We ran r2SCAN+rVV10 on ScAlTe3 (Ama2) (remark: elastically unstable) and found that its density is 4.52 g/cm³.
We ran r²SCAN on Sr2Pt4Ga3Si (P-4m2) (remark: elastically unstable) and found that its density is 10.2 g/cm³.
We ran r²SCAN on BaSrScO4 (I4mm) and found that its density is 5.01 g/cm³.
We ran r²SCAN on Ti6InSb (Pm-3) and found that its density is 5.96 g/cm³.
When CaMn3O6 (Cmc21) is calculated with r2SCAN+U, the density is 4.35 g/cm³.
We ran r2SCAN+rVV10 on Ba2InSbSe5 (Cmc21) and found that its density is 5.59 g/cm³. Experimentally, Ba2InSbSe5 (orthorhombic) has a density of 5.65 g/cm³ (153 K, calculated from X-ray cell).
We ran r2SCAN+U on Sr2CoOsO6 (P-1) and found that its density is 7.03 g/cm³.
We ran r²SCAN on Sc4CoPt3 (Pmmm) and found that its density is 9.91 g/cm³.
We ran r²SCAN on CaPt5Sb (R-3) and found that its density is 14.7 g/cm³.
We ran r²SCAN on BaPdPtSn2 (P4/nmm) and found that its density is 9.24 g/cm³.
When ordered PbZr0.6Ti0.4O3 (Cm) is calculated with r²SCAN, the density is 7.89 g/cm³.
When Cu6Al (R-3) is calculated with r²SCAN, the density is 8.14 g/cm³.
When CuHgSCl (Pmma) is calculated with r2SCAN+rVV10, the density is 6.23 g/cm³. In experiments on CuHgSCl (orthorhombic), the density is 6.16 g/cm³ (295 K, from X-ray cell).
When CaAgRhF6 (P42nm) is calculated with r²SCAN, the density is 4.52 g/cm³.
When YAlTe3 (Ama2) is calculated with r2SCAN+rVV10 (remark: elastically unstable), the density is 4.58 g/cm³.
We ran r²SCAN on GaMo4Se8 (Imm2) and found that its density is 6.69 g/cm³.